Simulation summary

Zn4NiCa (P-6m2), keeping the CaNiCu4 lattice
functional: r2SCAN meta-GGA
ρph(300 K) in the ab plane: 15.89 μΩ cm
e-ph resistivity at room temperature (I ∥ c): 9.795 μΩ cm
EPC constant λ: 0.409
300 K electron mean free path: 9.460 nm